Simulation summary

We ran r2SCAN+rVV10 on Pt2Si2SO5 (space group Cm) and found that its maximum zone-centre phonon frequency ω$_{max}$ of the modelled cell is 899.4 cm-1.